Simulation summary

We ran PBEsol+D3(BJ) on a two-dimensional structure of β-TeO₂ (number of layers: 2) and found that its electron affinity (EA) is 3.31 eV.